DFT results

non-crystalline SiO2 with 4.1 surface OH groups per square nanometer, reaction [C11H19O2]* + Ru(EtCp)2 → EtCp* + [C11H19O2]Ru(EtCp)* (Ru(EtCp)2 = bis(ethylcyclopentadienyl)ruthenium) at a full inhibitor layer of 2,2,6,6-tetramethyl-3,5-heptanedione (enol) (bound by Hthd + OH* → C11H19O2* + H2O; 1.4 per nm²), less one molecule per cell,, supercell area of 1.45 nm² by rev-vdW-DF2//r²SCAN+rVV10 (remark: not checked against measurements; from a constrained structure, not a true saddle; one patch of a glass that a learned potential made; the slab has a lower form) -> ΔE_TS (vs. separated reactants) 5.48 eV, activation barrier relative to the adsorbed state 6.41 eV
(0001) surface of β-Si3N4 terminated by NH2 (6.0 nm⁻²) and NH (6.0 nm⁻²), etch step (*N)ZrF3 + HF(g) → *NH + ZrF4(g) (HF breaking the last Zr-N back bond; once the site has reacted with 2 HF; Zr in place of the reacting Si atom; the site also has a dative bond to *NH2), in-plane cell area of 1.50 nm² by HSE06-D3(BJ)//r²SCAN+rVV10 with a ωB97M-V cluster correction (remark: r2SCAN+rVV10 missed its lab check on barriers) -> transition state energy E_TS referenced to the free reactants 0.38 eV, E_a,rev (from adsorbed products) 1.91 eV, overall activation barrier including desorption (largest uphill energy difference from any state to a later one) 2.05 eV